Calculated properties

compound & symmetry & system & method & remark & result \\
\hline
HfPt$_3$Se$_5$Te$_3$ & P3m1, trigonal & $\mathrm{S_{Te}}$ center (site 2 of 3), 1 out of 9 & r2SCAN+D3(BJ) & - & a-axis lattice constant 3.806 Å; c 22.46 Å; average bond length at the dopant site (3 nearest neighbors) 2.516 Å; per-atom volume change ΔV/V$_0$ -0.250 % \\
TiMoN & I41md & - & DFT-r2SCAN & - & a-axis lattice constant 4.233 Å; c 8.043 Å; volumetric mass density 7.273 g/cm³; average distance from each atom to its closest neighbor 2.068 Å; separation of the closest pair of atoms 2.059 Å \\
BaIrF$_6$ & R$\bar{3}$m, rhombohedral & $\mathrm{La_{Ba}}$ center, 1 out of 8 & DFT-r2SCAN & - & a-axis lattice constant 7.428 Å; c 7.245 Å; average bond length at the dopant site (12 nearest neighbors) 2.634 Å; per-atom volume change ΔV/V$_0$ -1.850 % \\
chalcopyrite CdSnP2 & I-42d & Ge substituting for Sn, 1 in 10 & DFT-r2SCAN & - & a-axis lattice constant 5.913 Å; c 11.53 Å; average bond length at the dopant site (4 nearest neighbors) 2.355 Å; per-atom volume change ΔV/V$_0$ -1.234 % \\
CrFeAs & P-62m & Nb substituting for Cr, 1 in 9 & DFT-PBEsol & not the ground state & a-axis lattice constant 5.941 Å; c 3.644 Å; average bond length at the dopant site (15 nearest neighbors) 2.798 Å; per-atom volume change ΔV/V$_0$ 1.508 % \\
Ca3Sc3ZnS8 & R-3m & - & DFT-r2SCAN & - & a-axis lattice constant 7.533 Å; c 19.17 Å \\
AgPSe & Pnma, orthorhombic & - & DFT-r2SCAN & - & a-axis lattice constant 12.42 Å; lattice parameter b 3.656 Å; c 6.024 Å; volumetric mass density 5.289 g/cm³; average distance from each atom to its closest neighbor 2.294 Å; separation of the closest pair of atoms 2.238 Å \\
Rb$_2$Ag$_2$ZrSe$_2$Te$_2$ & C2, monoclinic & - & DFT-r2SCAN & - & a-axis lattice constant 6.404 Å; lattice parameter b 14.51 Å; c 6.395 Å \\
Ca$_2$Mn$_2$O$_2$SSe & P1, triclinic & $\mathrm{Cu_{Mn}}$ center (9-fold site), 1 out of 8 & DFT-HSE06 & - & a-axis lattice constant 5.879 Å; lattice parameter b 7.001 Å; c 7.674 Å; average bond length at the dopant site (2 nearest neighbors) 1.878 Å; per-atom volume change ΔV/V$_0$ -0.720 % \\
CaCoF$_5$ & C2/c, monoclinic & - & DFT-r2SCAN & not the ground state & a-axis lattice constant 8.965 Å; lattice parameter b 6.479 Å; c 7.567 Å \\
Ag2ZnSiTe4 & I-42m & Ga substituting for Si, 1 in 5 & DFT-r2SCAN & - & a-axis lattice constant 6.069 Å; c 13.02 Å; average bond length at the dopant site (4 nearest neighbors) 2.636 Å; per-atom volume change ΔV/V$_0$ 0.107 % \\
CrN & I4/m, tetragonal & $\mathrm{Co_{Cr}}$ center, 1 out of 12 & DFT-r2SCAN & - & a-axis lattice constant 7.502 Å; c 3.110 Å; average bond length at the dopant site (4 nearest neighbors) 1.889 Å; per-atom volume change ΔV/V$_0$ -0.235 % \\